Task: estimate the PBEsol result for Cu3Cl2Br (I4/mmm).
Answer: E_form -0.2 eV atom⁻¹